Task: estimate the r2SCAN result for the WSnS3Se (110) surface (Imm2) (15.3 Å film).
Answer: surface energy σ 0.3 J/m^2

Task: estimate the EAM (force field) result for the AgCu5 (110) surface (Amm2) (4.4 Å film).
Answer: surface energy σ 1.3 J/m^2